| Crystal | Space group | Theory | Formation energy per atom [eV/atom] |
|---|---|---|---|
| TiVN (titanium vanadium nitride) | P3m1 | LDA | -1.57 |
| Ba$_2$Cu$_3$Se$_5$ (barium copper selenide) | Cmmm | HSE06 | -0.94 |